Computed values

- Ga in Cmcm, (010) top surface, current in that plane and perpendicular to [100], single crystal with fully diffuse surfaces: r2SCAN + a Boltzmann size-effect model (remark: not checked against measurements; the lattice has imaginary phonons at 295 K in one or more functionals) line resistivity at 295 K (5 nm CD, aspect ratio 1) 19.2 μΩ-cm, line resistivity at 295 K (10 nm CD, aspect ratio 1) 13.3 μΩ-cm, line resistivity at 295 K (20 nm CD, aspect ratio 1) 10.3 μΩ-cm
- clean Mo(110), Si atom (in SiH; bonded to H, and to 3 Mo of the surface; one of 2 alike) of the adsorbed product of the step Si2H6 → SiH3* + SiH3*, coverage 0.89 per nm²: PBEsol ΔSCF on r2SCAN+rVV10 geometries (remark: its lab check passed, but had no case like this; the product may have lower forms) Si 2p3/2 core-level binding energy (CLBE, Fermi-level reference, aligned to one measured peak) 99.85 eV
- bare W(110), MoOCl4 adsorbed on a full inhibitor layer of 3-hexyne (bound by hexyne → C6H9* + ½ H2; 3.4 per nm²), less one molecule per cell,, 1.48 nm² cell: r2SCAN+rVV10 closest approach of the molecule's Cl to any surface W atom 2.57 angstrom, vertical position of the precursor's Mo atom relative to the topmost non-hydrogen atom of the unperturbed layer, positive above -0.1 angstrom, adsorbate net charge from Bader analysis -1.09 e
- the reaction ScCl3* + H* → ScCl2* + HCl* on Al/Sc-terminated Al3Sc(111): RPBE//rev-vdW-DF2 (remark: no saddle, and the path may rise further; the top lies below the separated reactants or products) maximum energy along the proposed reaction path, relative to the separately adsorbed reactants 2.27 eV
- thermally driven atomic layer deposition of NiSi2 on the Si termination of NiSi2(111) by alternating exposure to Ni(iPr-DAB)2 and then SiH4, doses: 10 Pa for 2 s then 100 Pa for 10 s, with 5 s purges, iPr-dad: 1,4-diisopropyl-1,4-diazabutadiene: a mean-field microkinetic model on RPBE//rev-vdW-DF2 (worse than guessing on published processes) (remark: this model missed its lab check; growth from the precursor alone may be false; the model has no sink for the precursor's carbon, so any that stays limits growth; no growth of NiSi2; that may be false, as this functional puts deposition too far uphill) net Ni gain per ALD cycle at a substrate temperature of 100 °C 0.00 atoms/nm², net Si gain per ALD cycle at a substrate temperature of 100 °C 0.00 atoms/nm², net Ni gain per ALD cycle at a substrate temperature of 200 °C 0.00 atoms/nm², net Si gain per ALD cycle at a substrate temperature of 200 °C 0.00 atoms/nm², net Ni gain per ALD cycle at a substrate temperature of 300 °C 0.00 atoms/nm², net Si gain per ALD cycle at a substrate temperature of 300 °C 0.00 atoms/nm²
- one Y atom on free-standing graphene with a divacancy whose 4 rim atoms are each terminated by one H, at its deepest site: r2SCAN+rVV10 (remark: the spin state depends on the k-mesh) Hirshfeld spin population of Y, N↑ − N↓ 0.00 Bohr magnetons, total spin moment M_tot 0 Bohr magnetons
- amorphous InGaZnO4 (cooled at 3 K/ps), O atom (bonded to 1 In, 2 Ga and 1 Zn at 1.87 to 2.24 Å), defect-free, quenched sample 8: DFT (r2SCAN) (remark: such values missed their lab check; a learned potential made the glass) ¹⁷O quadrupole coupling constant (C_Q) -2.03 MHz, asymmetry parameter of the nuclear quadrupole interaction 0.72
- In-Ga-Zn oxide (amorphous, 4:1:1 metal atomic ratio), Zn atom (bonded to 4 O; 3.74 Å from the defect) at an O vacancy holding two H (charge +2; as one H on metal and a hydroxyl; the missing O was bonded to 3 In and 1 Ga; nearest metals In at 2.2 Å, In at 2.2 Å, In at 2.3 Å, Ga at 2.4 Å and In at 3.1 Å): HSE06 on r2SCAN geometries (remark: such values missed their lab check; a learned potential made the glass) zinc-67 quadrupolar coupling C_Q 21.8 MHz
- Si3H8(ads) → SiH3SiH2(ads) + SiH3(ads) on Mo3Si(110) with Si termination: optB88-vdW//rev-vdW-DF2 (remark: not checked against measurements; an adsorbate has partly split) ΔE_r (each adsorbed species calculated separately) -0.89 eV
- the gas-phase protolysis Ni(CH2CHCH2)Cp + HCOOH → Ni(HCOO)Cp + CH3CHCH2: transition-state theory with Eckart tunneling on ωB97M-V//ωB97X-D3(BJ) (remark: this method missed its lab check on rates; needs a change of spin, so may be far slower) log10 of the per-collision reaction probability at 100 °C for the triplet pathway in the high-pressure limit -8.8, log10 of the per-collision reaction probability at 200 °C for the triplet pathway in the high-pressure limit -7.9, log10 of the per-collision reaction probability at 300 °C for the triplet pathway in the high-pressure limit -7.3, log10 of the per-collision reaction probability at 400 °C for the triplet pathway in the high-pressure limit -6.9
- adsorbed CH3N on N/Ti-terminated TiN(100): rev-vdW-DF2 net QTAIM charge on the adsorbate -0.78 e, adsorption-induced work function change at a coverage of one adsorbate per 1.07 nm² 0.35 eV, wavenumber of the stiffest harmonic adsorbate mode 2879 cm^-1
- wurtzite GaN with Ca on 12.5% of the cation sites and Ti on 12.5% of the cation sites, stress-free, one quasi-random Ga36Ca6Ti6N48 cell, single domain: r2SCAN+rVV10 (remark: this method missed its lab check) 33 component of the piezoelectric strain tensor d 6.3 pm/V, 31 component of the piezoelectric strain tensor d -2.6 pm/V, 15 component of the piezoelectric strain tensor d -3.6 pm/V, d33,f of a substrate-clamped film along the c axis 4.21 pm/V
- the gas-phase reaction TiCl3(OEt) → TiCl2(OEt) + Cl: CCSD(T)//PBE0-D3(BJ) bond dissociation energy at 298 K (as an enthalpy) 389.6 kJ/mol
- gaseous AlMe: PBE0-D3(BJ) dipole moment of the molecule, μ 0.70 D, ε_HOMO -5.60 eV, theoretical E_gap (HOMO-LUMO) 4.20 eV, vibrational zero-point energy 87.6 kJ/mol, standard molar entropy at 298 K 240 J/(mol K), ω of the strongest IR band (harmonic) 579 cm^-1
- polar orthorhombic (Pca21) HfO2, (011) film at +2% biaxial strain, uniform polarization reversal with the polar and spacer layers swapping roles: HSE06 on r2SCAN+rVV10 geometries theoretical VBM–CBM gap (at the transition state) 6.61 eV
- coherently strained Zn on Ag(111): r2SCAN+rVV10 ε_∥ vs. own hcp (0001) (+ tensile, − compressive) 11.1 %, biaxial misfit strain relative to fcc (111) at equal atomic volume (tensile positive) 6.0 %
- a single Al adatom on Cu(100), unreacted with the surface: r2SCAN+rVV10 (remark: this method missed its lab check) −E_ads, relative to the free atom (positive for stable adsorption) 3.79 eV
- charge-compensated Ni-doped tetragonal Hf0.5Zr0.5O2 (P42/nmc) with Ni on 9.38% of cation sites and vacancies on 4.69% of O sites, stress-free, one quasi-random Zr15Hf14Ni3O61 cell: HSE06 on r2SCAN+rVV10 geometries (remark: not checked against measurements; the tetragonal cell is distorted, and is tetragonal only on average) theoretical VBM–CBM gap (counting any defect levels) 4.81 eV
- Si(001)-(2×1):H with non-rebonded SB steps, reaction SiH4(g) + H* → SiH3* + H2(g) (exchange with a surface group; the molecule's Si atom gives one of its own H atoms to the leaving group, and takes the surface's) at a surface Si atom at a step's edge, 4.73 nm² cell: transition-state theory on rev-vdW-DF2//r2SCAN+rVV10 (remark: not checked against measurements; a lower path may exist) log10 of the gas-surface reaction rate in s⁻¹ per free site at a reactant gas pressure of 1 Torr and 400 °C -9.7, log10 of the gas-surface reaction rate in s⁻¹ per free site at a reactant gas pressure of 1 Torr and 600 °C -6.1, log10 of the gas-surface reaction rate in s⁻¹ per free site at a reactant gas pressure of 1 Torr and 800 °C -3.8, log10 of the gas-surface reaction rate in s⁻¹ per free site at a reactant gas pressure of 1 Torr and 1000 °C -2.2
- aluminium in Fm-3m, substitutional Mg on the Al site at the maximum of the generalized stacking fault energy (GSFE) curve for 1/6[11-2] slip on the (111) plane: DFT (r2SCAN) nearest-neighbour distance of Mg at the site closest to the fault plane 2.815 angstrom, nearest-neighbor distance of Mg far from the fault 2.853 angstrom, relaxation volume far from the fault 5.2 Å³
- Ca/Zr co-substituted wurtzite Al0.75Sc0.25N with cation-site fractions of 4.17% Ca and 4.17% Zr, stress-free, one quasi-random Al32Sc12Zr2Ca2N48 cell: r2SCAN+rVV10 (remark: not checked against measurements) a 3.273 angstrom, c-axis lattice parameter 5.025 angstrom
- gaseous Pd(CO)2⁻, doublet, anion of: dicarbonylpalladium: ωB97X-D3(BJ) Pd(center)–C(ligand) distance 1.904 angstrom, C–Pd–C angle 180 °
- reaction Ir(EtCp)(cod)* → Ir(cyclo[CCH2CH2CHCHCH2CH2CH])(EtCp)* + H* on Ir(111) precovered with 7.4 O per nm², 1.61 nm² cell, cod: 1,5-cyclooctadiene: rev-vdW-DF2 (remark: this method missed its lab check on clean surfaces' barriers; it binds differently on the clean surface) TS energy shift, covered minus clean surface, gas-referenced 0.62 eV
- neutral H atom interacting with a neutral Mn atom in vacuum, lowest electronic state found, relative to the separate atoms: scalar-relativistic LDA (remark: not checked against measurements) two-body interaction energy at 1.2 Å separation -0.962 eV, two-body interaction energy at 1.3 Å separation -1.733 eV
- gas-phase reaction AlHMe2 + HF → AlHMeF + CH4: transition-state theory on ωB97M(2)//PBE0-D3(BJ) (remark: not checked against measurements; the reactants first form a complex; the barrier from the reactants' complex may be much higher) log10 of the pseudo-first-order rate constant in s⁻¹ at 100 Pa of co-reactant and 200 °C 5.1, log10 of the pseudo-first-order rate constant in s⁻¹ at 100 Pa of co-reactant and 300 °C 4.7, log10 of the pseudo-first-order rate constant in s⁻¹ at 100 Pa of co-reactant and 400 °C 4.5
- hafnium zirconate in Pc, v_O, polar orthorhombic phase, Hf and Zr in alternate (001) planes, charge +2, on the O site with 2 Hf at 2.04 to 2.14 Å and 1 Zr at 2.17 Å, atom: O with 2 Hf at 2.09 to 2.10 Å and 1 Zr at 2.25 Å, 2.4 Å from the defect: HSE06 ΔSCF on r2SCAN geometries (remark: such values missed their lab check) oxygen 1s core-electron binding energy minus its value at the same site in the defect-free lattice 0.59 eV, O 1s core-level binding energy shift relative to the average over O sites in the perfect crystal 0.35 eV
- amorphous In-Ga-Zn oxide (In:Ga:Zn = 1:1:4), Zn atom (bonded to 4 O; 2.79 Å from the defect) at an O vacancy (charge 0; the missing O was bonded to 4 Zn; nearest metals Zn at 1.7 Å, Zn at 1.8 Å, Zn at 2.0 Å, Zn at 2.1 Å and Zn at 2.8 Å): DFT (r2SCAN) (remark: not checked against measurements; a learned potential made the glass; with the core hole its sign may differ) initial-state zinc 1s core-electron binding energy minus its mean value in the film without defects 0.43 eV, defect-induced initial-state shift in the Zn 1s binding energy of the same atom 0.12 eV
- metathesis reaction Nb(CH3)3Cl2 + Al(CH3)3 → Nb(CH3)4Cl + Al(CH3)2Cl in the gas phase: collision-limit rate theory on ωB97M-V//ωB97X-D3(BJ) (remark: not checked against measurements; no saddle was found, and the real rate may be far lower; a second search found a slower path, over a saddle) upper bound on log10(k_∞/cm³ molecule⁻¹ s⁻¹) at 100 °C -11.5, upper bound on log10(k_∞/cm³ molecule⁻¹ s⁻¹) at 200 °C -11.0, upper bound on log10(k_∞/cm³ molecule⁻¹ s⁻¹) at 300 °C -10.6, upper bound on log10(k_∞/cm³ molecule⁻¹ s⁻¹) at 400 °C -10.4
- glassy SrTiO3, reaction Ti-O + H2O → Ti-OH + H-O of one molecule with one Ti-O bond, at one 1.8 Å bond picked for a low transition state, with the attacked Ti bonded to 5 O, and the leaving O to 1 Ti and 3 Sr at angles of 100°, 100° and 106° to the bond: r2SCAN on r2SCAN+rVV10 geometries (remark: the same calculation in r2SCAN+rVV10 missed its lab check on reaction energies; a learned potential made the glass; other bonds change too; the search is unsure in glasses with a metal; the attacked bond doesn't fully break) reaction energy relative to the gas-phase molecule and the pristine glass (negative = exothermic) -0.57 eV
- the gas-phase dissociative electron attachment e⁻ + Y(tBu)Cl2 → YCl2⁻ + tBu: PBE0-D3(BJ)//ωB97X-D3(BJ) (remark: not checked against measurements) thermodynamic threshold (T = 0 K) 1.03 eV
- gas-phase dissociation HfF4(NMe3) → HfF4 + NMe3: ωB97M-V//ωB97X-D3(BJ) (remark: not checked against measurements) bond dissociation energy (BDE) at 0 K 1.25 eV
- gaseous LaCl2I, name: dichloroiodolanthanum: ωB97M-V//ωB97X-D3(BJ) iodine 5p content of the orbital vacated by vertical electron removal 91 %, lanthanum 5d content of the orbital vacated by vertical electron removal 4 %, root-mean-square radius of the orbital emptied on vertical ionisation 1.7 angstrom